Crystal; Case; Theory; Remark; Ferroelectric modulation of the electron barrier height (polarisation away from minus towards the electrode) [eV]
short-circuited Mo(110)/Pca2_1-ZrO2(001)/Mo(110) heterostructure; 10-cation-layer film, bcc-Mo strained to the film lattice, abrupt monodomain model, polarization referenced to the cubic fluorite phase; PBEsol with a finer k-mesh on r²SCAN+rVV10 geometries; "the same calculation in r2SCAN+rVV10 missed its lab check; includes any change in the interface's bonding"; 0.01
wurtzite-phase Al0.67Sc0.33N(0001) layer between two molybdenum (110) contacts held at the same potential; 8 cation planes thick, ordered alloy with zigzag chains of the rarer cation, bcc Mo strained to fit the film, abrupt single-domain model, with Nb in place of the metal of the electrode's first plane at its top interface, at the top electrode; LDA on r²SCAN+rVV10 geometries; "the same calculation in r2SCAN+rVV10 missed its lab check; includes any change in the interface's bonding"; -0.57